Calculated properties

crystal  symmetry  system  functional  result
CdHg3Mg2O6  P3m1  -  PET-OMat-S (machine-learned potential)  lowest zone-center optical phonon frequency (negative if imaginary) -114.3 cm-1
ZrSSe  P3m1  +2.4% uniaxial strain along [11-20], other dimensions held  PBE+D3(BJ)  lowest zone-center optical phonon frequency (negative if imaginary) 111.7 cm-1
HfSSe  P3m1  at 1 GPa  PBE+D3(BJ)  lowest zone-center optical phonon frequency (negative if imaginary) 111.0 cm-1
tetragonal O3W  P4/nmm  -  PBEsol  lowest zone-center optical phonon frequency (negative if imaginary) -158.2 cm-1
AlN6Sc3Y2  P3m1  -  PET-MAD-S 1.6 (machine-learned potential)  lowest zone-center optical phonon frequency (negative if imaginary) 106.8 cm-1
InGa2Al3N6  P3m1  -  PBE  lowest zone-center optical phonon frequency (negative if imaginary) 67.92 cm-1
HfTaSiGe  Pm  -  MACE-MPA-0 (machine-learned potential)  lowest zone-center optical phonon frequency (negative if imaginary) 76.01 cm-1
cristobalite-type BO4P  -  -  MACE-MPA-0 (machine-learned potential)  lowest zone-center optical phonon frequency (negative if imaginary) 207.5 cm-1
w-BN  -  +1.5% biaxial strain in the (0001) plane  non-SCC DFTB (tight binding)  lowest zone-center optical phonon frequency (negative if imaginary) 458.0 cm-1
AgO2Y  P6_3/mmc  -1.5% biaxial strain in the (11-20) plane  PBEsol  lowest zone-center optical phonon frequency (negative if imaginary) 17.31 cm-1; average high-frequency dielectric constant 5.169; isotropically averaged refractive index n(λ → ∞) 2.273
LiYF2I2  R3m  -  SevenNet-l3i5+D3(BJ) (machine-learned potential)  lowest zone-center optical phonon frequency (negative if imaginary) -35.16 cm-1
Ge3Si7  Imm2  -  PET-OMAD-S (machine-learned potential)  lowest zone-center optical phonon frequency (negative if imaginary) 82.54 cm-1